{"compound": "otherwise H-covered Si(111)", "system": "reaction I* + H* → HI(g) (recombinative desorption) at two neighbouring top atoms (Ge-I and Ge-H), 1.15 nm² cell", "method": "r2SCAN+rVV10", "zero-point correction to the reaction energy (to the separated products) [eV]": -0.08}